Simulation summary

Hf-site Zn near the a-HfO$_2$/a-In$_3$GaZn$_2$O$_8$ interface, 0.9 Å into the amorphous HfO2 from interface 2, at a site bonded to 8 O by TASK (remark: one site in one model; a metastable level in HSE06; the glass itself may hold the carrier; includes a wider rearrangement of the stack; involves a charge at which the stack's own anions bond to each other; not converged with the cell's size; the same calculation in HSE06 missed its lab check) -> trap energy E$_T$ − E$_V$ for the +2/+1 transition, with respect to the a-In$_3$GaZn$_2$O$_8$ valence band 0.02 eV
O interstitial near the amorphous Al$_2$O$_3$/amorphous In$_3$GaZn$_2$O$_8$ interface, 2.2 Å into the amorphous Al2O3 from interface 1, bonded to 1 Al + 1 In + 1 O at charge +2, bonded to 2 Al + 1 In at charge -2 by r²SCAN (remark: one site in one model; the glass itself may hold the carrier; the same calculation in HSE06 missed its lab check) -> trap energy E$_T$ − E$_V$ for the +1/0 transition, with respect to the a-In$_3$GaZn$_2$O$_8$ valence band 0.28 eV